{"compound": "m-hafnium dioxide", "system": "hydrogen–vacancy defect pair (Hᵢ–Va_{O}), on the O site with 3 Hf neighbours at a mean 2.08 Å, net spin 0 μB at charge +3 and 1 μB at charge +2", "method": "HISS", "remark": "one charge is never the lowest (negative U); the pair isn't bound at some charges; from an extrapolated curve; such barriers missed their lab check, and real ones can be far lower", "classical e⁻ capture barrier (CCD curve crossing, q_initial = +3) [eV]": 0.27}
{"compound": "anatase TiO2", "space_group": "I41/amd", "system": "Ni on Ti's site, net spin 1 μB at charge +1 and 0 μB at charge 0", "method": "HSE06", "remark": "the same atoms are lower as another defect; a lower electronic state was found; the host also self-traps holes; from an extrapolated curve; such barriers missed their lab check, and real ones can be far lower", "Eb,p (classical, CC diagram, q = 0 before capture) [eV]": 0.04, "Marcus activation energy for hole capture by the defect in charge state 0 [eV]": 0.04}
{"compound": "cubic yttrium(III) oxide", "system": "nickel atom occupying an yttrium lattice site, on the Y site with 6 O neighbours at a mean 2.28 Å, net spin 2 μB at charge -1 and 1 μB at charge -2, in a metastable form at charge -2", "method": "HSE06", "remark": "a real capture probably passes through an excited state; one vibration describes it poorly; such barriers missed their lab check, and real ones can be far lower", "classical e⁻ capture barrier (CCD curve crossing, q_initial = -1) [eV]": 0.20}
{"compound": "ordered Hf₀.₅Zr₀.₅O₂", "space_group": "Pc, #7", "system": "nitrogen atom occupying an oxygen lattice site, on the O site with 2 Hf + 1 Zr neighbours at a mean 2.11 Å, net spin 0 μB at charge +1 and 1 μB at charge 0", "method": "HISS", "remark": "a lower electronic state was found; one charge is never the lowest (negative U); one vibration describes it poorly; from an extrapolated curve; such barriers missed their lab check, and real ones can be far lower", "classical e⁻ capture barrier (CCD curve crossing, q_initial = +1) [eV]": 0.05, "electron capture barrier from Marcus theory (initial charge state +1) [eV]": 0.02}
{"compound": "2H-aluminium nitride", "system": "arsenic atom occupying a nitrogen lattice site, net spin 1 μB at charge +3 and 2 μB at charge +2", "method": "r²SCAN", "remark": "the spin is unsure; a lower electronic state was found; one vibration describes it poorly; one charge would lose its carrier to a band; such barriers missed their lab check, and real ones can be far lower", "Eb,p (classical, CC diagram, q = +2 before capture) [eV]": 0.83}
{"compound": "4H-carborundum", "space_group": "P6₃mc, #186", "system": "vacancy–silicon defect pair (Va_{C}–Si_{C}), on the quasi-cubic site of C and the quasi-cubic site of C, net spin 1 μB at charge -1 and 0 μB at charge -2", "method": "HISS", "remark": "the same atoms are lower as another defect; it has rearranged away from the named sites; the carrier changes its orbital on the way; one vibration describes it poorly; such barriers missed their lab check, and real ones can be far lower", "classical e⁻ capture barrier (CCD curve crossing, q_initial = -1) [eV]": 0.19, "electron capture barrier from Marcus theory (initial charge state -1) [eV]": 0.01}
{"compound": "bixbyite indium sesquioxide", "space_group": "Ia3̄, #206", "system": "arsenic atom occupying an oxygen lattice site, net spin 1 μB at charge +2 and 0 μB at charge +1", "method": "HISS", "remark": "it has rearranged away from the named sites; one charge is never the lowest (negative U); such barriers missed their lab check, and real ones can be far lower", "classical e⁻ capture barrier (CCD curve crossing, q_initial = +2) [eV]": 0.12, "electron capture barrier from Marcus theory (initial charge state +2) [eV]": 0.13}
{"compound": "α-aluminium oxide", "system": "vacancy–fluorine defect pair (Va_{O}–F_{O}), net spin 1 μB at charge +2 and 0 μB at charge +1", "method": "r²SCAN", "remark": "the pair isn't bound at some charges; such barriers missed their lab check, and real ones can be far lower", "classical e⁻ capture barrier (CCD curve crossing, q_initial = +2) [eV]": 1.48, "electron capture barrier from Marcus theory (initial charge state +2) [eV]": 1.09, "Eb,p (classical, CC diagram, q = +1 before capture) [eV]": 0.24, "Marcus activation energy for hole capture by the defect in charge state +1 [eV]": 0.25}